First-principles data

When Ca2Sn3O8 [C2/m] is calculated with LDA, the formation energy is -2.51 eV/atom.
When HgGa₂Se₂Te₂ [C2] is calculated with PET-OMat-S (machine-learned potential), the formation energy is -0.40 eV/atom.
When CdZn₃Se₃Te [R3m] is calculated with PBEsol, the formation energy is -0.56 eV/atom.
When TiNbAl [P6₃/mmc] is calculated with LDA, the formation energy is -0.34 eV/atom.